Computed values

With PET-OMat-S (machine-learned potential), we obtain for Zr3Pt2Si4 (C2/m) (-0.75% biaxial strain in the (010) plane) an energy relative to the unstrained cell of 1.304 meV/atom and a mean in-plane stress, positive in tension of -1.649 GPa. With r2SCAN meta-GGA, we obtain for Tl5Br4I (C2/m) (ε_biax = +3% in the (001) plane, all other strains zero) an energy relative to the unstrained cell of 8.314 meV/atom and a mean in-plane stress, positive in tension of 1.097 GPa.